First-principles data

According to r²SCAN with semicore states, an O atom (bonded to 2 In and 2 Zn at 1.97 to 2.19 Å) in amorphous-phase InGaZnO4 (quenched, defect-free, sample ID 1) (remark: such values missed their lab check; a learned potential made the glass) has a ¹⁷O quadrupolar coupling constant C_Q of -2.94 MHz.